MgZnSc4O8 (F-43m), uniaxial strain ∥ [001]: +1.2% / r²SCAN / conduction-band effective mass 0.61 m_e
zinc-blende gallium mononitride (F-43m) / GGA-PBE / conduction-band effective mass 0.16 m_e; vs experiment: electron mass = 0.15 m_e (zincblende)
Bi3AsS3 (R3m) / GGA-PBEsol / conduction-band effective mass 1.02 m_e
γ-magnesium orthogermanate, +1% (110) biaxial strain / GLLB-SC / conduction-band effective mass 0.40 m_e